Simulation summary

According to r2SCAN, the O2Zr (100) surface (space group P42/nmc, tetragonal) (slab thickness = 16.3 Å) has a conduction band minimum below the vacuum level of 1.92 eV. Measurements on O2Zr (phase not stated) find an electron affinity of 2.07 eV.
According to PBEsol, a neutral W-on-Ge antisite in W5Ge3 (space group P63/mcm) (32-atom cell) has a density of states within about 0.4 eV of the Fermi energy of 0.646 states/eV per atom.
According to PET-MAD-S 1.6 (machine-learned potential), a neutral titanium monovacancy (V_Ti) in C5Hf4Ti (space group R-3m, rhombohedral) (40-atom supercell, elemental reference states) has an E_f of 9.46 eV.
At the r2SCAN level, bismuth on the tin site (Bi_Sn) in O4Pb2Sn (space group P42/mbc, tetragonal) (1 out of 4) (remark: doubtful) shows a M_tot per cell of 0.999 Bohr magnetons.
At the HSE06 level, a 2D sheet of ClNZn2 (space group R3m, rhombohedral) (thickness of 2 layers) (remark: doubtful) shows an IP of 4.05 eV.
According to PBE0@PBE, a 2D sheet of Al5GaSe6 (remark: doubtful) has an IP of 6.49 eV.
At the PW91 level, the PbSSnTe (11-20) surface (space group R3m, rhombohedral) (slab thickness = 8.8 Å) (remark: doubtful: it includes the strain energy of another functional's geometry) shows a specific surface energy of 0.18 J m-2.
According to MACE-MPA-0 (machine-learned potential), GeRu2Si (space group P21, monoclinic) has a cell volume per atom of 13.9 Å³/atom.
According to LDA, a 2D sheet of S2Ti (space group P-3m1, trigonal) (thickness of 2 layers) has a WF of 5.94 eV.
According to PBE, the Ag2AuTi (110) surface (space group P4/mmm, tetragonal) (slab thickness = 7.1 Å) has a density of states within about 0.2 eV of the Fermi energy of 0.797 states/eV per atom, a spin polarization around the Fermi energy of 39.48 % and a largest local spin magnetic moment μ_spin of 1.197 Bohr magnetons.
According to vdW-DF, the N3Ti2V (001) surface (space group I4/mmm, tetragonal) (slab thickness = 12.5 Å) has a density of states within about 0.2 eV of the Fermi energy of 0.586 states/eV per atom.
According to PBEsol, a (100)-oriented slab of HfO2 (thickness ~10 Å, S replacing the outermost O atoms) has a conduction band minimum below the vacuum level of 4.65 eV.